Calculated properties

DFT (r2SCAN) run on Y3O4Br in Cmcm, #63 finished: average phonon frequency of the Y atoms = 196 cm^-1, average phonon frequency of the O atoms = 413 cm^-1, average phonon frequency of the Br atoms = 86 cm^-1
DFT (r2SCAN) run on Cr3Ag2SbS8 in R-3m, #166 finished: average phonon frequency of the Ag atoms = 89 cm^-1, average phonon frequency of the Cr atoms = 229 cm^-1, average phonon frequency of the Sb atoms = 144 cm^-1, average phonon frequency of the S atoms = 264 cm^-1
DFT (r2SCAN) run on MgCuLaSe3 in P21/m, #11 finished: average phonon frequency of the La atoms = 104 cm^-1, average phonon frequency of the Cu atoms = 122 cm^-1, average phonon frequency of the Mg atoms = 195 cm^-1, average phonon frequency of the Se atoms = 135 cm^-1
r2SCAN+rVV10 run on GeSiAsP in P3m1 finished: average phonon frequency of the Ge atoms = 202 cm^-1, average phonon frequency of the Si atoms = 334 cm^-1, average phonon frequency of the As atoms = 178 cm^-1, average phonon frequency of the P atoms = 278 cm^-1
DFT (r2SCAN) run on ZnBaPF in P4/nmm, #129 finished: average phonon frequency of the Ba atoms = 101 cm^-1, average phonon frequency of the Zn atoms = 127 cm^-1, average phonon frequency of the P atoms = 236 cm^-1, average phonon frequency of the F atoms = 237 cm^-1
r2SCAN+rVV10 run on Al2BiSe4 in P4/nnc, #126 finished: average phonon frequency of the Bi atoms = 74 cm^-1, average phonon frequency of the Al atoms = 310 cm^-1, average phonon frequency of the Se atoms = 143 cm^-1
r2SCAN+rVV10 run on AgCs2I3 in Pnma, #62 finished: average phonon frequency of the Cs atoms = 55 cm^-1, average phonon frequency of the Ag atoms = 66 cm^-1, average phonon frequency of the I atoms = 65 cm^-1
DFT (r2SCAN) run on C54 TiSi2 in Fddd finished: average phonon frequency of the Ti atoms = 282 cm^-1, average phonon frequency of the Si atoms = 280 cm^-1
r2SCAN+rVV10 run on Mn2PS6 in P-31m finished: mean phonon frequency = 269 cm^-1, equivalent Debye temperature for the first phonon frequency moment = 516 K, maximum phonon gap width Δω_max = 0 cm^-1, zero-point vibrational energy (ZPVE) = 50.0 meV atom⁻¹, heat capacity per unit mass at constant volume and 298 K = 0.581 J/(g K)
DFT (r2SCAN) run on K2PdO2 in Immm finished: average phonon frequency of the K atoms = 144 cm^-1, average phonon frequency of the Pd atoms = 190 cm^-1, average phonon frequency of the O atoms = 369 cm^-1
DFT (r2SCAN) run on Ca5Si2N6 in C2/c, #15 finished: average phonon frequency of the Ca atoms = 212 cm^-1, average phonon frequency of the Si atoms = 512 cm^-1, average phonon frequency of the N atoms = 497 cm^-1
r2SCAN+rVV10 run on MoWSe4 in P-6m2, #187 finished: average phonon frequency of the W atoms = 168 cm^-1, average phonon frequency of the Mo atoms = 234 cm^-1, average phonon frequency of the Se atoms = 196 cm^-1